Computed values

transition-state theory on HSE06-D3(BJ)//r²SCAN+rVV10 run on OH-terminated amorphous SiO2 (4.1 OH nm⁻²), HfCl4 adsorbed on a full inhibitor layer of butanoic acid (bound by nPrCOOH + OH* → C4H7O2* + H2O; 3.4 per nm²), less one molecule per cell,, 1.45 nm² supercell, gas pressure 10 Pa (remark: not checked against measurements; one patch of a glass that a learned potential made; the slab has a lower form; with estimated vibrations) finished: log10(equilibrium coverage) of the molecularly adsorbed species at 250 °C, as a fraction of sites and with reactions neglected = 0.0
transition-state theory on rev-vdW-DF2//r²SCAN+rVV10 run on bare W(110), (cyclopentadienyl)trimethoxohafnium adsorbed on a full inhibitor layer of butanethiol (bound by BuSH → C4H9* + S* + ½ H2; 2.7 per nm²), less one molecule per cell,, 1.48 nm² cell, gas at 10 Pa (remark: not checked against measurements; with estimated vibrations) finished: log10(equilibrium coverage) of the molecularly adsorbed species at 250 °C, as a fraction of sites and with reactions neglected = -6.8